Simulation summary

Crystal, Symmetry, Theory, Volume per atom [Å³ per atom]
LiKS, #187, r²SCAN, 22.9